Computed values

We ran HSE06 on r2SCAN geometries on an O atom (bonded to 1 In, 1 Ga and 1 Zn; 2.90 Å from the defect) at an O vacancy holding two H (charge +2; as one H on metal and a hydroxyl; the missing O was bonded to 2 In and 1 Ga; nearest metals Ga at 1.7 Å, In at 2.0 Å, In at 2.3 Å, In at 3.6 Å and Zn at 4.6 Å) in low-density a-InGaZnO4 model with ρ = 4.75 g·cm⁻³ (remark: such values missed their lab check; a learned potential made the glass; the sign means little, as η is near 1) and found that its quadrupole coupling C_Q of ¹⁷O is -5.27 MHz.